{"compound": "bare TiN(100)", "system": "N atom (bonded to 2 C and Ta; N-C 1.44 to 1.46 Å, N-Ta 2.05 Å) of intact adsorbed Ta(NMe2)5, coverage 0.86 per nm²", "method": "PBEsol ΔSCF on r2SCAN+rVV10 geometries", "remark": "not checked against measurements; the hole is probably overscreened in this small cell", "core-level N 1s binding-energy shift (relative to N bonded to 2 C and Ta in gaseous Ta(NMe2)5, a mean over 5 such atoms, after adding the adsorbate-free surface's work function) [eV]": -1.40}
{"compound": "a-SiO2 with CH3 bonded to surface Si at 4.1 groups/nm²", "system": "N atom (in NH; bonded to H, and to C and Si of the surface) of reacted atomic N (turned into CH3N (with CH3 from the slab, on Si)), adsorbed at a surface density of 0.69 × 10¹⁴ per cm²", "method": "HSE06 ΔSCF on r2SCAN+rVV10 geometries", "remark": "not checked against measurements; one small patch, and a learned potential made the glass; other products may be lower", "core-level N 1s binding-energy shift (relative to N bonded to 3 H in gaseous NH3) [eV]": -1.32}
{"compound": "hydroxylated monoclinic HfO2(001), with 7.6 bridging OH per nm²", "system": "N atom (bonded to 3 H, and to Hf of the surface; donating an H bond to O) of intact adsorbed NH3, coverage 0.95 per nm²", "method": "HSE06 ΔSCF on r2SCAN+rVV10 geometries", "remark": "not checked against measurements", "core-level N 1s binding-energy shift (relative to N bonded to 3 H in gaseous NH3) [eV]": -0.21}
{"compound": "NH2/H-terminated Si(100)-(2×1) (one of each per dimer, all NH2 on the same side of the dimer row)", "system": "N atom (bonded to 2 C and Zr; accepting an H bond from N; one of 4 alike) of intact adsorbed Zr(NMe2)4, adsorbed at a surface density of 0.85 × 10¹⁴ per cm²", "method": "r2SCAN ΔSCF on r2SCAN+rVV10 geometries", "remark": "not checked against measurements", "core-level N 1s binding-energy shift (relative to N bonded to 2 C and Zr in gaseous Zr(NMe2)4) [eV]": -1.28, "initial-state part of the N 1s shift (relative to N bonded to 2 C and Zr in gaseous Zr(NMe2)4) [eV]": -0.18, "final-state (screening) part of the N 1s shift (relative to N bonded to 2 C and Zr in gaseous Zr(NMe2)4) [eV]": -1.10}
{"compound": "chlorinated (0001) surface of α-Al2O3 carrying 5.1 terminal (singly bonded) Cl and 5.1 bridging OH per nm²", "system": "N atom (in C4H13N2Si; bonded to 2 C and Si, and to Al of the surface) of the adsorbed product of the step O-H* + SiH(NMe2)3 → O-SiH(NMe2)2* + HNMe2, adsorbed at a surface density of 0.73 × 10¹⁴ per cm²", "method": "PBEsol ΔSCF on r2SCAN+rVV10 geometries", "remark": "not checked against measurements; the product may have lower forms", "core-level N 1s binding-energy shift (relative to N bonded to 2 C and Si in gaseous SiH(NMe2)3) [eV]": 2.79}
{"compound": "clean (10-10) surface of AlN", "system": "N atom (in C2H6N; bonded to 2 C, and to Al of the surface) of reacted W(NtBu)2(NMe2)2 (split into C10H24N3W (on Al and N) and C2H6N (on Al)), adsorbed at a surface density of 0.59 × 10¹⁴ per cm²", "method": "r2SCAN ΔSCF on r2SCAN+rVV10 geometries", "remark": "not checked against measurements; other products may be lower", "core-level N 1s binding-energy shift (relative to N bonded to 2 C and W in gaseous W(NtBu)2(NMe2)2) [eV]": -0.88, "initial-state part of the N 1s shift (relative to N bonded to 2 C and W in gaseous W(NtBu)2(NMe2)2) [eV]": -0.29, "final-state (screening) part of the N 1s shift (relative to N bonded to 2 C and W in gaseous W(NtBu)2(NMe2)2) [eV]": -0.59}
{"compound": "pristine W(110)", "system": "N atom (bonded to 2 C and Ta, and to W of the surface; one of 3 alike) of intact adsorbed Ta(NMe2)5, adsorbed at a surface density of 0.88 × 10¹⁴ per cm²", "method": "r2SCAN ΔSCF on r2SCAN+rVV10 geometries", "remark": "not checked against measurements; partly dissociated, with a bond stretched by over 18%; at best metastable, as a reacted form is lower", "core-level N 1s binding-energy shift (relative to N bonded to 2 C and Ta in gaseous Ta(NMe2)5, a mean over 5 such atoms, after adding the adsorbate-free surface's work function) [eV]": 0.57, "initial-state part of the N 1s shift (relative to N bonded to 2 C and Ta in gaseous Ta(NMe2)5, a mean over 5 such atoms, after adding the adsorbate-free surface's work function) [eV]": 2.67, "final-state (screening) part of the N 1s shift (relative to N bonded to 2 C and Ta in gaseous Ta(NMe2)5, a mean over 5 such atoms, after adding the adsorbate-free surface's work function) [eV]": -2.10}